DFT results

We ran r²SCAN on TiMnRuGe (I-4m2) and found that its DOS at EF is 0.29 per eV per atom.
When Fe3Ga (No. 139) is calculated with r²SCAN, the DOS at EF is 0.51 per eV per atom.
When Ti6AlC4 (Cmcm) is calculated with r²SCAN, the DOS at EF is 0.41 per eV per atom.
When Sc4GaSbN (No. 63) is calculated with r²SCAN, the DOS at EF is 0.57 per eV per atom.
We ran r²SCAN on Y3NiIr2Al3 (P-62m) and found that its DOS at EF is 0.58 per eV per atom.
We ran r²SCAN on Y2MnAl3 (R-3m) and found that its DOS at EF is 0.52 per eV per atom.
When Ca2Rh4GaGe3 (P-4m2) is calculated with r²SCAN, the DOS at EF is 0.43 per eV per atom.
When Pd3CuSb8 (R-3) is calculated with r²SCAN, the DOS at EF is 0.34 per eV per atom.
When Y2Ag2Au (No. 139) is calculated with r²SCAN, the DOS at EF is 0.54 per eV per atom.
We ran r²SCAN on MgMn3Ru3P4 (No. 187) and found that its DOS at EF is 0.51 per eV per atom.
When Y2CF (No. 10) is calculated with r²SCAN, the DOS at EF is 0.12 per eV per atom.
When MoNi6Zn (No. 25) is calculated with r²SCAN, the DOS at EF is 0.74 per eV per atom.
When NiPtZnAl (No. 99) is calculated with r²SCAN, the DOS at EF is 0.39 per eV per atom.
When La3Ni2Cu4 (No. 12) is calculated with r²SCAN, the DOS at EF is 0.75 per eV per atom.
We ran r²SCAN on Au7In2Ge2 (C2/m) and found that its DOS at EF is 0.30 per eV per atom.
We ran r²SCAN on Ni2SiP (No. 14) and found that its DOS at EF is 0.41 per eV per atom.
We ran r²SCAN on Sc6MgZr3 (No. 11) and found that its DOS at EF is 1.01 per eV per atom.
We ran r²SCAN on MnPd2Cu (No. 225) and found that its DOS at EF is 0.20 per eV per atom.
When La3Ni8Sn (No. 160) is calculated with r²SCAN, the DOS at EF is 0.71 per eV per atom.
We ran r²SCAN on PaP (Fm-3m) and found that its DOS at EF is 0.81 per eV per atom.
When Pd2AsO6 (No. 136) is calculated with r²SCAN, the DOS at EF is 0.18 per eV per atom.
When Ti5Pt3 (No. 193) is calculated with r²SCAN, the DOS at EF is 0.64 per eV per atom.
When Hf9W4Fe (No. 194) is calculated with r²SCAN, the DOS at EF is 0.93 per eV per atom.
We ran r²SCAN on CaMg8Cu4 (No. 139) and found that its DOS at EF is 0.41 per eV per atom.
When LaPtAlN (No. 129) is calculated with r²SCAN, the DOS at EF is 0.32 per eV per atom.
When La4TaN5 (No. 79) is calculated with r²SCAN, the DOS at EF is 0.32 per eV per atom.
We ran r²SCAN on Y2Sc (No. 8) and found that its DOS at EF is 0.86 per eV per atom.
When ordered Ag2Te0.5Se0.5 (No. 15) is calculated with r²SCAN, the DOS at EF is 0.029 per eV per atom.
We ran r²SCAN on Sr8MgCu2 (No. 12) and found that its DOS at EF is 0.88 per eV per atom.
We ran r²SCAN on Mn5Si (Amm2) and found that its DOS at EF is 0.51 per eV per atom.
When Ti2Ga3Al3 (Pmmm) is calculated with r²SCAN, the DOS at EF is 0.54 per eV per atom.
When Sc3O2S2 (C2/m) is calculated with r²SCAN, the DOS at EF is 0.39 per eV per atom.